Computed values

| Crystal | System | Functional | Remark | C_Q(⁷¹Ga) [MHz] |
|---|---|---|---|---|
| amorphous InGaZnO4 (cooled at 3 K/ps) | Ga atom (bonded to 4 O; 3.17 Å from the defect) at an O vacancy holding two H (charge +2; as one H on metal and a hydroxyl; the missing O was bonded to 2 In and 1 Zn; nearest metals In at 2.1 Å, Zn at 2.1 Å, In at 2.2 Å, Ga at 2.9 Å and Zn at 3.4 Å) | LAK on r2SCAN geometries | such values missed their lab check; a learned potential made the glass | -18.9 |